Computed values

## bare Ru(0001), reaction Hf(NEtMe)4 → Hf(NEtMe)3* + NEtMe* (Hf(NEtMe)4 = tetrakis(ethylmethylamido)hafnium) at a full inhibitor layer of ethanol (bound by EtOH → C2H5O* + ½ H2; 5.7 per nm²), less one molecule per cell,, 1.57 nm² cell
optB88-vdW//r2SCAN+rVV10 results
remark: not checked against measurements; from a constrained structure, not a true saddle; the inhibitors move aside, over an unknown barrier
transition-state energy relative to the separated reactants: 0.15 eV
surface reaction barrier starting from the adsorbed state: 1.12 eV
ΔE‡ shift of the TS level by the inhibitor (inhibited − uninhibited, best site on each): 2.46 eV

## amorphous SiO2 with 4.1 OH/nm², reaction [C5H13O2Si]* + Ru(chd)(CO)3 → [C5H13O2Si]Ru(chd)(CO)2* + CO (Ru(chd)(CO)3 = tricarbonyl(1,3-cyclohexadiene)ruthenium) at a full inhibitor layer of trimethoxy(propyl)silane (bound by Si(nPr)(OMe)3 + H* → SiC5H13O2* + CH4O; 2.8 per nm²), 1.45 nm² supercell
ωB97M-V//r2SCAN+rVV10 results
remark: not checked against measurements; an unconfirmed saddle; one patch of a glass that a learned potential made; the slab has a lower form
transition-state energy relative to the separated reactants: 1.14 eV
surface reaction barrier starting from the adsorbed state: 1.80 eV